Task: estimate the DFT (PBEsol) result for Pd2Ge3 in P63/mmc.
Answer: E_form -0.32 eV per atom

Q: What does rev-vdW-DF2 give for As6S2Te7 in C2/m?
A: The E_form is -0.03 eV per atom.

Task: estimate the BEEF-vdW result for Hf4FeCuP2 in Pm (remark: doubtful: it includes the strain energy of another functional's geometry).
Answer: E_form -0.76 eV per atom

Task: estimate the rev-vdW-DF2 result for TiMoS2Te2 in P-6m2.
Answer: E_form -0.70 eV per atom

Task: estimate the DFT (PBEsol) result for CaVO2H in P4/mmm.
Answer: E_form -2.07 eV per atom

Q: What does DFT (r2SCAN) give for NaSrHfNbO6 in P4/nmm?
A: The E_form is -3.23 eV per atom.

Task: estimate the DFT (r2SCAN) result for NiAgB2Cl8 in P-3m1.
Answer: E_form -0.73 eV per atom

Task: estimate the DFT (PBEsol) result for Zn2Gd in Fd-3m.
Answer: E_form -0.36 eV per atom

Task: estimate the OFR2 result for NbWPt2Te8 in Pmm2 (remark: doubtful: it includes the strain energy of another functional's geometry).
Answer: E_form -0.20 eV per atom

Task: estimate the WC result for NiVGe in I4/mmm (remark: doubtful: it includes the strain energy of another functional's geometry).
Answer: E_form -0.21 eV per atom

Task: estimate the BEEF-vdW result for Hg2CdTe3 in P-3m1.
Answer: E_form -0.03 eV per atom

Task: estimate the SevenNet-l3i5 (machine-learned potential) result for Sc2AsSb in Imma.
Answer: E_form -1.12 eV per atom